Computed values

| crystal | symmetry | system | theory | lowest zone-center optical phonon frequency (negative if imaginary) [cm-1] |
|---|---|---|---|---|
| tetrapalladium sulfide | P-421c, No. 114 | [100] axis strained by +3.6%, remaining dimensions unchanged | r2SCAN meta-GGA | 48.01 |